cubic YNi$_4$Au (F-43m, cubic), without spin polarization by r2SCAN → K$_0$ 164 GPa
AuCu3-type LuPt$_3$ by r2SCAN → K$_0$ 202 GPa